According to PBE0@PBE, rubidium silver oxide (RbAgO) (I4/mmm) ((100) biaxial strain, ε_∥ = -1.5%, ε_⊥ = 0) has a calculated smallest direct gap of 3.721 eV.
According to GGA-PBEsol, Zn4As2Se (P-6m2) has a volume of 23.3 Å³/atom.
At the GGA-PBEsol level, lithium zinc sulfide (Li6ZnS4) (P6_3mc) (remark: without LO-TO splitting) shows a highest zone-center phonon of 463 cm-1.
According to r²SCAN, Sr2Mn3O5 (C2/m) has a largest spin moment on one atom of 4.370 μB.
According to MACE-MPA-0 (machine-learned potential), intermetallic LaPt3Ga2 (P6/mmm) ((0001) biaxial strain, ε_∥ = +3%, ε_⊥ = 0) has an energy relative to the unstrained cell of 27.80 meV/atom and a mean in-plane stress, positive in tension of 7.316 GPa.
At the PET-OMAD-S (machine-learned potential) level, SnSi2Ge3 (I-4m2) (ε_biax = -1.5% in the (001) plane) shows a volume of 23.1 Å³/atom.
At the r²SCAN level, hafnium tungsten nitride (HfWN2) (P-6m2) shows a formation energy of -0.91 eV/atom.
At the MACE-MPA-0 (machine-learned potential) level, intermetallic Mo2RuCo (P4/mmm) shows a bulk modulus of 253 GPa.
According to GGA-PBE, ordered Sc0.6Al0.4N (Immm) (remark: doubtful: it includes the strain energy of another functional's geometry) has a formation energy of -1.55 eV/atom.
According to optB88-vdW, intermetallic Mn2Fe3 (Fmmm) (ε_biax = -3.6% in the (001) plane) has a magnetic moment of 1.47 μB/atom.
According to RPBE, AgSbSe2 (P4/mmm) has a density of states within about 0.2 eV of the Fermi level of 0.302 states/eV per atom and a mean Fermi velocity of 4.037 10⁵ m/s.
According to GGA-PBEsol, a sheet of SnTeSe has a mean distance to the nearest neighbour of 2.789 Å, a height between the outermost atoms of 3.662 Å, a lattice constant a of 3.868 Å, a lattice constant b of 6.853 Å and a mean distance from the Sn site to its 8 nearest neighbours of 3.082 Å.
According to DFT-LDA, a sheet of BP has an electron affinity of 4.58 eV.
At the GGA-PBE level, intermetallic Hf3Ti6Os4Co (P6_3/mmc) shows a lattice constant a of 8.189 Å and a lattice constant c of 8.277 Å.
Experimentally, unstrained HfO2 (phase not stated) has a band gap of 5.55 eV. According to GGA-PBEsol, hafnium oxide (HfO2) (I4_1/amd) (in the unit cell of TiO2) has a calculated band gap of 4.34 eV.
At the GW (G₀W₀@PBE) level, Si2N2O (Cmc2_1) shows a calculated smallest direct gap of 6.952 eV.
At the GFN1-xTB (tight binding) level, NbMoS2Se2 (P3m1) (remark: without LO-TO splitting) shows a highest zone-center phonon of 355 cm-1.
At the MACE-MPA-0 (machine-learned potential) level, ordered In0.5Al1.5O3 (Cm) shows a shear modulus (Hill average) of 56.93 GPa, a Young's modulus (Hill average) of 152.5 GPa, a Poisson's ratio (Hill average) of 0.339, a longitudinal speed of sound in a polycrystal of 7.195 km/s, a transverse speed of sound in a polycrystal of 3.551 km/s and an elastic Debye temperature of 538.1 K.
According to CHGNet 0.3.0 (machine-learned potential), intermetallic RbAu (Pm-3m) (remark: without LO-TO splitting) has a highest zone-center phonon of 51 cm-1.
At the LAK level, CdZnTe2 (P4/mmm) shows a density of states within about 0.2 eV of the Fermi level of 0.385 states/eV per atom and a mean Fermi velocity of 4.944 10⁵ m/s.
At the GFN1-xTB (tight binding) level, IrCo3Si4 (R3) (-2% biaxial strain in the (0001) plane) shows an energy relative to the unstrained cell of 8.503 meV/atom and a mean in-plane stress, positive in tension of -5.619 GPa.
At the rev-vdW-DF2 level, ordered W0.5Mo0.5O3 (P2_1/m) shows a lattice constant a of 3.840 Å, a lattice constant b of 3.738 Å, a lattice constant c of 14.21 Å, a density of 6.120 g/cm³, a mean distance to the nearest neighbour of 1.788 Å and a β of the conventional cell of 90.30 °.
According to r²SCAN, SnCdO2 (P4mm) has a hole mass (harmonic mean over directions) of 0.786 m_e.
At the GLLB-SC level, a sheet of SnSSe (-2.4% uniaxial strain along a shortest lattice vector) shows a calculated band gap of 1.57 eV.